First-principles data

Q: What does DFT-r2SCAN give for the (001) face of CoMoGe (space group Pnma) (d_slab = 10.4 Å)?
A: The average DOS within approximately ±0.2 eV of the Fermi level is 0.853 states/eV per atom.

Q: What does DFT (LDA) give for a Sn_Al center (next to 3 As and 1 Sb) in Al₃Ga₂As₂Sb₃ (space group R3m) (1 in every 12 substituted) (remark: doubtful: it includes the strain energy of another functional's geometry)?
A: The substitutional energy is 1.02 eV.

Task: estimate the DFT-PBEsol result for Ag substituting for In in wurtzite InN (space group P63mc) (1 in 18).
Answer: total spin magnetic moment of the cell 2 μ_B and largest atomic spin magnetic moment 0.377 μ_B

Q: What does WC give for the (110) face of L10 HgPt (d_slab = 4.2 Å) (remark: doubtful)?
A: The average DOS within approximately ±0.2 eV of the Fermi level is 0.512 states/eV per atom.

Task: estimate the DFT-r2SCAN result for a Hg_Ga center in GaTa₂C MAX phase (space group P6₃/mmc) (1 in every 8 substituted).
Answer: average DOS within approximately ±0.4 eV of the Fermi level 0.349 states/eV per atom

Task: estimate the DFT-PBEsol result for the (110) surface of CoPt (space group P4/nmm) (7.6 Å film).
Answer: total magnetic moment per atom 1.06 μB/atom

Task: estimate the DFT-r2SCAN result for the (100) face of MnTiO₄ (space group I-4m2) (d_slab = 7.4 Å).
Answer: electron affinity (EA) 5.97 eV

Q: What does DFT-r2SCAN give for PdRuAs (space group F-43m)?
A: The average DOS within approximately ±0.4 eV of the Fermi level is 0.521 states/eV per atom, the shear modulus (VRH average) is 69.31 GPa, the VRH Young's modulus is 185.6 GPa, the elastic modulus C11 is 327.8 GPa, the elastic modulus C12 is 123.8 GPa and the elastic modulus C44 is 53.28 GPa.

Q: What does DFT-r2SCAN give for W substituting for Nb (12-fold site) in Nb5Se4 (space group I4/m) (1 in 15) (remark: doubtful: the average over energy may be far from the value at the Fermi level itself, and can even change the other way)?
A: The average DOS within approximately ±0.4 eV of the Fermi level is 0.534 states/eV per atom.

Q: What does DFT-r2SCAN give for the (100) surface of AuAg8 (space group I4/mmm) (8.6 Å film)?
A: The average DOS within approximately ±0.2 eV of the Fermi level is 0.305 states/eV per atom.

Q: What does DFT-r2SCAN give for a (001)-cut slab of Ta₂TiGe₆ (~14 Å thick ({0001} of the parent hexagonal lattice), outermost Ta replaced by Zr)?
A: The calculated bandgap energy is 0.00 eV.

Q: What does DFT-HSE06 give for the (11-20) face of HfBaAs₂ (space group R-3m) (d_slab = 4.0 Å) (remark: doubtful: it includes the strain energy of another functional's geometry)?
A: The γ_surf is 0.55 J/m².

Q: What does DFT-r2SCAN give for GeP₂ (space group Pa-3)?
A: The average DOS within approximately ±0.4 eV of the Fermi level is 0.235 states/eV per atom.

Task: estimate the optB88-vdW result for an Y_Zr center in Ni₂ZrHfGe₄ (space group P4mm) (1 in every 4 substituted).
Answer: average DOS within approximately ±0.4 eV of the Fermi level 0.609 states/eV per atom

Q: What does DFT-PBEsol give for a neutral Cᵢ center in Al₄PdY₅ (space group P4/mmm) (40-atom simulation cell)?
A: The average DOS within approximately ±0.4 eV of the Fermi level is 0.481 states/eV per atom.

Task: estimate the MS1 result for Au₆CaSi₂ (space group P4/mmm).
Answer: average DOS within approximately ±0.4 eV of the Fermi level 0.302 states/eV per atom

Task: estimate the DD-r2SCANH result for a Bi_Sb center in Cu₃Y₃Sb₄ (space group I-43d) (1 in every 16 substituted).
Answer: calculated widest DOS gap near the Fermi level EF 0.618 eV and calculated occupied-unoccupied gap 0.618 eV

Task: estimate the DFT-HSE06 result for HgSn₅Se₆ (space group C2/m) (remark: doubtful: it includes the strain energy of another functional's geometry).
Answer: E_f -0.34 eV per atom

Task: estimate the DFT-r2SCAN result for TiAl2 (space group I41/amd).
Answer: E_f -0.48 eV per atom

Task: estimate the DFT-HSE06 result for Pb5CdS6 (space group P-3m1).
Answer: calculated bandgap energy 0.98 eV

Task: estimate the DFT-r2SCAN result for Ni₇PdFe₄ (space group Cmmm).
Answer: average DOS within approximately ±0.4 eV of the Fermi level 0.842 states/eV per atom, spin polarization P close to the Fermi level -66.11 %, largest atomic spin magnetic moment 3.069 μ_B and enthalpy of mixing ΔH_mix from the Cmmm end members Fe₅Ni₇ and Pd₅Ni₇ -6.271 meV per atom

Q: What does DFT-HSE06 give for the (100) face of NiW₂P₃ (space group C2/m) (d_slab = 12.1 Å) (remark: doubtful: it includes the strain energy of another functional's geometry)?
A: The γ_surf is 2.14 J/m².

Task: estimate the PET-OMat-S (machine-learned potential) result for AuSnInSe3 (space group Cmcm).
Answer: shear modulus (VRH average) 15.43 GPa, VRH Young's modulus 40.44 GPa, Poisson's ratio (Voigt–Reuss–Hill average) 0.310, aggregate compressional wave velocity VP 2.854 km/s, S-wave velocity of the polycrystalline material 1.498 km/s and θD^el 166.6 K

Task: estimate the MACE-MPA-0 (machine-learned potential) result for the (010) face of SnPdZr (space group Pnma) (d_slab = 6.8 Å) (remark: doubtful).
Answer: γ_surf 1.31 J/m²